Computed values

compound	symmetry	system	theory	total magnetic moment per atom [μB/atom]	expt.
L12 Fe3Pt	Pm-3m	+1% biaxial strain in the (111) plane	LDA	2.01	unstrained Fe3Pt (Cu3Au (L1_2) type, ordered, Pm-3m): saturation moment per atom = 2.2 μB (extrapolated to 0 K, magnetization)
CsCuIrCl6	P312	-	HSE06	0.11	-